Calculated properties

* B$_3$V$_2$Zn (space group Cmcm): DFT-PBEsol net moment 0.0 μB/atom
* Ta5N3 (space group Cm): DFT-r2SCAN net moment 0.0 μB/atom
* Fe$_2$TaTi (space group Fm$\bar{3}$m): DFT-r2SCAN net moment 0.3 μB/atom
* F$_6$IrK$_4$Mg$_2$O$_6$Ti (space group I4/mmm): r²SCAN+rVV10 net moment 0.0 μB/atom
* P$_4$Sr$_3$W (space group Pbca): DFT-r2SCAN net moment 0.0 μB/atom
* Cd4Fe6Te13 (space group I-43m): DFT-r2SCAN net moment 0.0 μB/atom
* Co$_2$CuGe$_3$ (space group C2/m): DFT-r2SCAN (remark: the magnetic order is undecided) net moment 0.1 μB/atom
* NdO$_5$Tb$_2$ (space group R$\bar{3}$m): DFT-r2SCAN (remark: 4f moments left out) net moment 0.1 μB/atom
* LaN$_3$Sc$_2$ (space group P1): DFT-r2SCAN net moment 0.0 μB/atom
* boron phosphate (space group F$\bar{4}$3m): DFT-HSE06 net moment 0.0 μB/atom
* Ga$_2$HfS$_6$Zn (space group P$\bar{3}$m1): r²SCAN+rVV10 net moment 0.0 μB/atom
* Zn4P2S (space group P43212): r²SCAN+rVV10 net moment 0.0 μB/atom
* LaSr (space group P$\bar{3}$): DFT-r2SCAN (remark: the magnetic order is undecided) net moment 0.1 μB/atom
* Cu$_2$GeO$_5$Pd (space group P2/m): DFT-r2SCAN (remark: the magnetic order is undecided) net moment 0.1 μB/atom
* Fe$_2$MgY (space group Pmma): DFT-r2SCAN (remark: the magnetic order is undecided) net moment 1.2 μB/atom
* MoN$_6$Zr$_3$ (space group Pmn2$_1$): DFT-r2SCAN net moment 0.0 μB/atom
* GaRuO4 (space group P21212): DFT-r2SCAN net moment 0.0 μB/atom
* NiNb2N4 (space group C2/m): DFT-r2SCAN net moment 0.0 μB/atom
* Ge$_5$Ti (space group Pmma): DFT-r2SCAN net moment 0.0 μB/atom
* WZr (space group R$\bar{3}$m): DFT-r2SCAN net moment 0.0 μB/atom
* Fe$_3$NiY$_6$ (space group P$\bar{6}$m2): DFT-r2SCAN (remark: the magnetic order is undecided) net moment 0.2 μB/atom
* BaFeTe$_3$ (space group P2$_1$/c): DFT-r2SCAN net moment 0.0 μB/atom
* CdCeH$_7$Sc (space group C2/m): r²SCAN+rVV10 net moment 0.0 μB/atom
* In$_2$MoO$_6$ (space group P2/c): r²SCAN+rVV10 net moment 0.0 μB/atom